DFT results

Crystal & System & Method & Remark & XPS chemical shift of Mg 2p3/2 from the substrate component [eV] & Initial-state Mg 2p3/2 chemical shift referenced to the substrate signal [eV] & ΔBE_final(Mg 2p3/2) vs. substrate peak [eV] \\
\hline
pristine MgO(100) & surface Mg atom (bonded to 5 O, and to N of the adsorbate; 0.1 Å above the adsorbate-free surface's top heavy atom) beside intact adsorbed SiMe3(NMe2), adsorption density 0.71 nm⁻² & r²SCAN ΔSCF on r²SCAN+rVV10 geometries & its lab check passed, but had no case like this & 0.51 & 0.38 & 0.13 \\